{"formula": "YGaTe3", "sg": "Ama2", "xc": "r2SCAN+rVV10", "avg. Bader vol. (Y) [Å³]": 16.4, "avg. Bader vol. (Ga) [Å³]": 18.3, "avg. Bader vol. (Te) [Å³]": 46.5}
{"formula": "Mo3Cr5", "sg": "Cmmm", "xc": "r2SCAN", "avg. Bader vol. (Mo) [Å³]": 15.5, "avg. Bader vol. (Cr) [Å³]": 13.5}
{"formula": "LaFe2Al2B", "sg": "P4/mmm", "xc": "r2SCAN", "avg. Bader vol. (La) [Å³]": 22.0, "avg. Bader vol. (Fe) [Å³]": 17.0, "avg. Bader vol. (Al) [Å³]": 14.1, "avg. Bader vol. (B) [Å³]": 11.1}
{"formula": "PbU2S5", "sg": "P21/c", "xc": "r2SCAN", "avg. Bader vol. (Pb) [Å³]": 24.0, "avg. Bader vol. (U) [Å³]": 19.1, "avg. Bader vol. (S) [Å³]": 24.8}
{"formula": "Mn3CrSe6", "sg": "R3", "xc": "r2SCAN", "avg. Bader vol. (Mn) [Å³]": 11.4, "avg. Bader vol. (Cr) [Å³]": 11.0, "avg. Bader vol. (Se) [Å³]": 27.3}
{"formula": "Nb12PdGa3", "sg": "Pmmm", "xc": "r2SCAN", "avg. Bader vol. (Nb) [Å³]": 16.8, "avg. Bader vol. (Pd) [Å³]": 20.2, "avg. Bader vol. (Ga) [Å³]": 17.7}
{"formula": "BaCaLa2Te4", "sg": "P2/m", "xc": "r2SCAN+rVV10", "avg. Bader vol. (Ba) [Å³]": 27.6, "avg. Bader vol. (Ca) [Å³]": 15.7, "avg. Bader vol. (La) [Å³]": 25.2, "avg. Bader vol. (Te) [Å³]": 47.2}
{"formula": "Zr4AgIn", "sg": "Cmmm", "xc": "r2SCAN", "avg. Bader vol. (Zr) [Å³]": 20.2, "avg. Bader vol. (Ag) [Å³]": 24.3, "avg. Bader vol. (In) [Å³]": 25.7}
{"formula": "La3CSe2", "sg": "C2/c", "xc": "r2SCAN+rVV10", "avg. Bader vol. (La) [Å³]": 22.8, "avg. Bader vol. (C) [Å³]": 23.4, "avg. Bader vol. (Se) [Å³]": 32.0}
{"formula": "La6Ag2AuC", "sg": "P21/c", "xc": "r2SCAN", "avg. Bader vol. (La) [Å³]": 28.6, "avg. Bader vol. (Ag) [Å³]": 37.2, "avg. Bader vol. (Au) [Å³]": 35.9, "avg. Bader vol. (C) [Å³]": 18.8}
{"formula": "Ni3Pd3Ge2Si", "sg": "P-62m", "xc": "r2SCAN", "avg. Bader vol. (Ni) [Å³]": 11.3, "avg. Bader vol. (Pd) [Å³]": 15.8, "avg. Bader vol. (Ge) [Å³]": 13.0, "avg. Bader vol. (Si) [Å³]": 10.3}
{"formula": "C6H11NO3S", "sg": "C2", "xc": "r2SCAN+rVV10", "avg. Bader vol. (C) [Å³]": 7.3, "avg. Bader vol. (H) [Å³]": 5.8, "avg. Bader vol. (O) [Å³]": 15.9, "avg. Bader vol. (N) [Å³]": 13.8, "avg. Bader vol. (S) [Å³]": 28.8}